Calculated properties

H-terminated Ge(001)-(2×1), reaction Ge2H6(g) + H* → GeH3* + GeH4(g) (exchange with a surface group; the molecule's Ge atom gives one of its own H atoms to the leaving group, and takes the surface's) at a surface Sn atom next to Ge, cell cross-section 2.56 nm² parallel to the surface by HSE06-D3(BJ)//r2SCAN+rVV10 (remark: not checked against measurements; a lower path may exist; the path's product lies well above the lowest) → reverse barrier (from the adsorbed products) 0.73 eV
clean AlSb(110) surface, reaction H2O(g) → OH* + H* (dissociative adsorption; OH goes to the Al atom and H to the Sb atom) at two bonded surface atoms (bare Al and bare Sb), cell cross-section 1.61 nm² parallel to the surface by ωB97M-V//r2SCAN+rVV10 (remark: r2SCAN+rVV10 missed its lab check on barriers) → activation barrier (from the adsorbed state) 1.33 eV, transition-state energy (relative to the separated reactants) 0.10 eV, reverse barrier 1.04 eV